compound  space group  system  theory  remark  result
Ag3 In1(100)  I4/mmm  8.4 Å thick film  PBE+D4  doubtful: the k-mesh, or the interpolation on it, may be too coarse  average DOS within approximately ±0.2 eV of the Fermi level 0.369 states/eV per atom
manganese antimonide (MnSb)  P6₃/mmc  (101̄0) slab, 13.8 Å thick film  vdW-DF2  -  average DOS within approximately ±0.2 eV of the Fermi level 0.644 states/eV per atom; near-EF spin polarization -3.74 %; highest spin moment of any atom 3.434 Bohr magnetons
PdAu  -  (11-20) film, about 8 Å thick  GGA-PBEsol  -  average DOS within approximately ±0.2 eV of the Fermi level 0.935 states/eV per atom
Ge1 Si1 Ta1(0001)  P3₂12  6.7 Å thick film  GGA-PBE  -  average DOS within approximately ±0.2 eV of the Fermi level 0.732 states/eV per atom
C2 Mn1 Nb1(101̄0)  P6₃/mmc  7.3 Å thick film  GGA-PBE  doubtful  average DOS within approximately ±0.2 eV of the Fermi level 0.576 states/eV per atom
N4 Nb1 Ti1 Zr2  C2/m  -  r²SCAN  -  average DOS within approximately ±0.2 eV of the Fermi level 0.373 states/eV per atom
Nb1 Ni1 Si1(110)  F4̄3m  10.0 Å thick film  GGA-PBEsol  doubtful  average DOS within approximately ±0.2 eV of the Fermi level 0.437 states/eV per atom
molybdenum diphosphide (MoP₂)  Cmc2₁  -  GGA-PBEsol  -  average DOS within approximately ±0.2 eV of the Fermi level 0.164 states/eV per atom